Simulation summary

## Fe2O3 (space group R-3c), -3% biaxial strain in the (0001) plane
revPBE results
magnetic moment: 0.4 μB/atom
measured: unstrained Fe2O3 (α (hematite), R-3c): saturation moment per atom 0.002 μB (in a saturating field, along perpendicular to [111], weak ferromagnetic moment of canted antiferromagnet)

## full-Heusler AlCo2Cr
DFT (PBE) results
magnetic moment: 0.8 μB/atom
measured: saturation moment per atom 0.388 μB